Computed values

BLYP+U predicts that ordered CdS0.2Se0.8 (space group R3m, #160) has a mean electron mass of 0.04 m_e.
GGA-PBEsol gives MgZn3Se2Te2 (space group P3m1, #156) (pressurized to 8 GPa) a volume of 23.3 Å³/atom.